Computed values

unsupported 8-cation-layer (101) slab cleaved from ferroelectric o-HfO<sub>2</sub> (Pca21), P along c, adsorption of 1 NH<sub>2</sub>⁻ on the P+ surface and 1 H⁺ on the P− surface per 36 Å² by r2SCAN+rVV10 (remark: the same calculation in HSE06 missed its lab check; sensitive to the arrangement of H; the k-mesh can miss a band edge) -> ionization energy from the bulk VBM at the positive polar surface 6.51 eV, ionisation energy from the bulk band edge (polarisation's negative face) 6.15 eV
substrate-free Hf<sub>0.5</sub>Zr<sub>0.5</sub>O<sub>2</sub> film 7 cation layers thick, cut parallel to the (100) plane of the monoclinic P21/c crystal, Hf and Zr ordered on alternating planes, unpassivated by HSE06 on r2SCAN+rVV10 geometries (remark: this method missed its lab check; the k-mesh can miss a band edge) -> bulk-referenced ionization potential on the side with the higher vacuum level 8.56 eV, E<sub>vac</sub> − E<sub>VBM</sub>(bulk) on the side with the lower vacuum level 8.31 eV
unsupported 8-cation-layer (110) slab cleaved from ferroelectric o-ZrO<sub>2</sub> (Pca21), unpassivated film, in-plane lattice biaxially strained by +1.5%, c is the polar axis by r2SCAN+rVV10 (remark: the same calculation in HSE06 missed its lab check; the k-mesh can miss a band edge) -> bulk-referenced ionization potential (average of the two surfaces) 6.11 eV